Simulation summary

Task: estimate the LDA result for w-Al0.75Sc0.25N:Ga with Ga at 8.33% of cation sites ((0001) film, equibiaxial strain -1%, one SQS realization, cell contents Al32Sc12Ga4N48) (remark: the same calculation in r2SCAN+rVV10 missed its lab check).
Answer: electromechanical coupling kt² 12.4 %

Task: estimate the HSE06 result for In on Si's site in 3C-SiC (F-43m) (with the pure elements as reservoirs) (remark: not checked against measurements).
Answer: formation energy with Fermi level in mid gap 4.30 eV, most stable charge with Fermi level in mid gap -1 e, formation energy with Fermi level at valence band top (charge 0) 4.88 eV and formation energy with Fermi level at valence band top (charge -1) 5.41 eV

Task: estimate the HSE06 result for Ru_Zr in monoclinic zirconium dioxide (#14) (overall spin moment 0 μB when the defect charge is -2, 1 μB when it is -3) (remark: a lower electronic state was found; one charge is never the lowest (negative U); one vibration describes it poorly; from an extrapolated curve; such values missed their lab check).
Answer: Huang Rhys factor (charge -3, from the geometry of charge -2) 80

Task: estimate the a collision-limit estimate on r2SCAN-D4//PBE0-D3(BJ) with Lindemann falloff result for the gas-phase reaction RuOF2 → RuOF + F (remark: not checked against measurements; a ground state's spin is unsure).
Answer: log10 of an upper bound on the rate constant in s⁻¹ (300 °C, in 100 Pa of N2) -26.9